Computed values

With DFT-r2SCAN, we obtain for thallium(III) oxide (Tl2O3) [R-3c] a net magnetization of 0.0 μ_B/atom.